clean W(110) surface, full inhibitor layer of benzenethiol (bound by PhSH → C6H5S* + ½ H2), 1.48 nm² periodic slab, molecular surface concentration 2.0 nm⁻² by RPBE//r2SCAN+rVV10 (remark: r2SCAN+rVV10 missed its lab check on layers' densities and losses) → mean ΔE_rxn per molecule -2.30 eV
amorphous HfO2 with 6.7 OH per nm², full inhibitor layer of dichlorodimethylsilane (bound by SiMe2Cl2 + H* → SiC2H6Cl* + HCl), 1.19 nm² cell, 3.3 molecules per nm² by r2SCAN+rVV10 (remark: this method missed its lab check on layers' densities and losses; one patch of a glass that a learned potential made) → mean ΔE_rxn per molecule -0.35 eV
wurtzite CoO(0001) with 5.7 bridging OH per nm² (a model of cobalt's native oxide), full inhibitor layer of trimethoxy(propyl)silane (bound by Si(nPr)(OMe)3 + H* → SiC5H13O2* + CH4O), 1.40 nm² cell, 2.8 molecules per nm² by HSE06-D3(BJ)//r2SCAN+rVV10 (remark: r2SCAN+rVV10 missed its lab check on layers' densities and losses) → mean ΔE_rxn per molecule -1.05 eV
clean Cu(111) surface, full inhibitor layer of diethyl disulfide (bound by Et2S2 → 2 C2H5S*), 1.48 nm² periodic slab, molecular surface concentration 2.7 nm⁻² by rev-vdW-DF2//r2SCAN+rVV10 (remark: r2SCAN+rVV10 missed its lab check on layers' densities and losses) → mean ΔE_rxn per molecule -2.33 eV
TiN(100) (clean surface), full inhibitor layer of benzoic acid (bound by PhCOOH → C7H5O2* + ½ H2), 1.78 nm² periodic slab, molecular surface concentration 5.6 nm⁻² by optB88-vdW//r2SCAN+rVV10 (remark: r2SCAN+rVV10 missed its lab check on layers' densities and losses; its electronic state is in doubt) → mean ΔE_rxn per molecule -2.62 eV
clean Ru(10-10) surface, full inhibitor layer of (dimethylamino)trimethylsilane (bound by SiMe3(NMe2) → SiC5H14N* + ½ H2), 0.92 nm² periodic slab, molecular surface concentration 2.2 nm⁻² by optB88-vdW//r2SCAN+rVV10 (remark: r2SCAN+rVV10 missed its lab check on layers' densities and losses; its electronic state is in doubt) → mean ΔE_rxn per molecule -1.10 eV
clean Ta(110) surface, full inhibitor layer of aniline (bound by aniline → C6H6N* + ½ H2), 1.23 nm² periodic slab, molecular surface concentration 2.4 nm⁻² by rev-vdW-DF2//r2SCAN+rVV10 (remark: r2SCAN+rVV10 missed its lab check on layers' densities and losses) → mean ΔE_rxn per molecule -3.11 eV
amorphous Al2O3 with 7.2 OH per 100 Å² of surface, full inhibitor layer of trimethoxy(phenyl)silane (bound by SiPh(OMe)3 + H* → SiC8H11O2* + CH4O), 1.11 nm² periodic slab, molecular surface concentration 1.8 nm⁻² by r2SCAN+rVV10 (remark: this method missed its lab check on layers' densities and losses; one patch of a glass that a learned potential made; sensitive to the site; the full layer is bonded otherwise than a lone molecule; the slab has a lower form) → mean ΔE_rxn per molecule -1.09 eV
Si0.5Ge0.5(100) whose mixed Si-Ge dimers bear OH on Si and H on Ge, on alternating sides of the row, full inhibitor layer of aniline (bound by aniline → C6H6N* + H*, opening a bond of the surface), 1.22 nm² periodic slab, molecular surface concentration 3.3 nm⁻² by rev-vdW-DF2//r2SCAN+rVV10 (remark: r2SCAN+rVV10 missed its lab check on layers' densities and losses; this layer may not form) → mean ΔE_rxn per molecule -0.47 eV